Simulation summary

Formula; Case; Method; Remark; log10 k_fwd (s⁻¹) at 200 °C; log10 k_fwd (s⁻¹) at 300 °C; log10 k_fwd (s⁻¹) at 400 °C
reaction AlH3(N(CH3)3)* → AlH2(N(CH3)3)* + H* on Ir(111) precovered with 1.9 hfac per nm²; 1.61 nm² cell, hfac: hexafluoroacetylacetonate; harmonic transition-state theory on optB88-vdW//rev-vdW-DF2; "the same calculation in rev-vdW-DF2 missed its lab check on clean surfaces' barriers; it may split as it lands; may be too fast, as any rise to the separated fragments isn't counted"; 11.8; 12.0; 12.2
reaction MoCp(CO)2(NO)* → Mo(CO)2(NO)* + (Cp)* on Mo(110) precovered with 11.4 O per nm²; A = 1.75 nm²; harmonic transition-state theory on rev-vdW-DF2; "this method missed its lab check on clean surfaces' barriers; the layer rearranges into a higher form than its reference, and a lower one may exist; the layer has a lower arrangement that the search missed; may be too fast, as any rise to the separated fragments isn't counted"; -22.5; -16.3; -11.9